| Compound | Space group | Method | Result |
|---|---|---|---|
| rhombohedral Ge6La5Th3 | R3, No. 146 | r2SCAN | bulk elastic modulus 64 GPa |
| rhombohedral In2SbTe | R3m, No. 160 | r²SCAN+rVV10 | bulk elastic modulus 37 GPa |
| rhombohedral C4Ti3V | R-3m, No. 166 | r2SCAN | formation energy from the elements -0.88 eV per atom |
| trigonal BeN2Sn | P3m1, No. 156 | r²SCAN+rVV10 | magnetic moment 0.00 μ_B/atom |